At the DFT (r2SCAN) level, InHf2Ge (No. 123) shows an E_f of -0.3 eV/atom.

According to DFT (PBEsol), Na2AgRhCl6 (Fm-3m) has a CBM effective mass of 0.41 m_e.

At the PET-MAD-S 1.6+D3(BJ) (machine-learned potential) level, C28H16N2 (No. 15) (at 3 GPa) shows a frequency of the lowest Γ-point optical mode (negative values denote imaginary frequencies) of 18.28 1/cm.

According to PET-OMAD-S (machine-learned potential), BiCaCsBr6 (No. 149) has an atomic volume of 42 Å^3/atom.